Computed values

[SevenNet-l3i5 (machine-learned potential)] Ti2Cr2C3 in C2/m: shear modulus (Hill average) = 87.10 GPa, Young's modulus (Hill average) = 225.6 GPa, Poisson's ratio (Hill average) = 0.295, longitudinal speed of sound in a polycrystal = 7.490 km/s, transverse speed of sound in a polycrystal = 4.040 km/s, elastic Debye temperature = 613.5 K
[PBEsol] MoPd8 in I4/mmm: shear modulus (Hill average) = 78.98 GPa, Young's modulus (Hill average) = 211.4 GPa, elastic constant C11 = 342.5 GPa, elastic constant C12 = 126.3 GPa, elastic constant C13 = 185.3 GPa, elastic constant C33 = 284.0 GPa
[PET-OMat-S (machine-learned potential)] LiLuNiGe in F-43m: shear modulus (Hill average) = 53.89 GPa, Young's modulus (Hill average) = 135.6 GPa, elastic constant C11 = 155.4 GPa, elastic constant C12 = 62.25 GPa, elastic constant C44 = 59.39 GPa, Poisson's ratio (Hill average) = 0.258
[Stillinger-Weber (force field)] Cd7Se5Te2 in R3m: shear modulus (Hill average) = 26.40 GPa, Young's modulus (Hill average) = 67.17 GPa, elastic constant C11 = 85.05 GPa, elastic constant C12 = 31.31 GPa, elastic constant C13 = 29.31 GPa, elastic constant C33 = 92.21 GPa